DFT results

Compound, Symmetry, Case, Method, Remark, Result
Ta6W3Ru, P21/m, -, r²SCAN, -, computed energy gap 0.00 eV
Ni2Si, P-62m, -, r²SCAN, -, transport spin polarisation Pt (negative for minority spin) 0.00 %; lowest plasma frequency ωp along any direction 3.57 eV; intraband plasma frequency maximised over crystal directions 4.80 eV; electron mean free path–resistivity product λρ_0 14.8 10⁻¹⁶ Ω m²; resistivity–mean free path product along the most favorable axis 9.5 10⁻¹⁶ Ω m²; (ρλ)_max (worst axis) 20.4 10⁻¹⁶ Ω m²
Na2ZnSnS4, I-4, -, r²SCAN, -, mean atomic volume 24.6 A^3/atom
monoclinic V₃Sb₄ (vanadium antimonide), "C2/m, No. 12", -, r²SCAN, -, mean atomic volume 21.3 A^3/atom
YAlGeO5, Pbam, (201) surface, r²SCAN, -, IP 6.15 eV
tetragonal Ag₂HgSiSe₄, "I4̄, No. 82", (001) surface, "HSE06, as a correction to r2SCAN+rVV10", from the mean of two faces 0.9 eV apart; a learned potential puts a cut that couldn't be used 0.13 J/m² lower, E_vac − E_VBM (HSE06) 5.31 eV; HSE06 electron affinity of the most stable surface 3.88 eV
triclinic Sb₈Se₉S₃, "P1̄, No. 2", point defect Ca_Sb, "r2SCAN+rVV10, against HSE06's band edges", -, donor transition level below the conduction band minimum 1.15 eV; acceptor energy level EA measured from the top of the valence band 0.34 eV; depth of the defect's deepest level from the nearer band edge 0.34 eV
orthorhombic Y₄CuTe₃ (yttrium copper telluride), "Cmcm, No. 63", -, r²SCAN, -, mass per unit volume 6.06 g/cm^3; energy above the convex hull of competing phases 59 meV per atom; atomisation energy per atom 4.60 eV per atom; DOS at EF 0.48 per eV per atom
tetragonal La₁₀Te₁₉ (lanthanum telluride), "P4₂/n, No. 86", -, r2SCAN+rVV10, -, mass per unit volume 6.70 g/cm^3; energy above the convex hull of competing phases -8 meV per atom; atomisation energy per atom 4.79 eV per atom
cubic Nb₃Zn₃C (niobium zinc carbide), "Fd3̄m, No. 227", -, r²SCAN, -, net magnetization 0.00 μ_B/atom
Zr3Cu4Ge2, P-62m, -, r2SCAN+rVV10, -, mean atomic volume 15.7 A^3/atom
rhombohedral Sc₃Hf₅N₈ (scandium hafnium nitride), "R3̄m, No. 166", -, r²SCAN, -, net magnetization 0.00 μ_B/atom